Task: estimate the r2SCAN on HSE06 geometries result for a Ca$_{Hf}$-H$_{i}$ pair in monoclinic HfO$_{2}$ [P2$_{1}$/c] (q = 0, S = 1/2, approximately C1 symmetry) (remark: this charge is never the stable one).
Answer: N↑ − N↓ summed over all Ca atoms 0.01 electrons, N↑ − N↓ summed over all H atoms 0.00 electrons, N↑ − N↓ summed over all Hf atoms -0.04 electrons and N↑ − N↓ summed over all O atoms 1.03 electrons